Computed values

rev-vdW-DF2 run on alpha-cristobalite SiO2 (101) surface carrying 4.9 × 10¹⁴ single silanols/cm², band of the Si-O stretch of OH bonded to Si (mixed with the motion of the slab's own bonds; 3 modes per cell) at the reacting site after the step O-HfCl3* + O → O-HfOCl2* + Cl (earlier: HfCl4 binds at O-H and loses Cl as HCl), 1.6 nm² cell (remark: not checked against measurements; the product may have lower forms) finished: IR band intensity per simulation cell (electric field along the surface normal) = 71 km/mol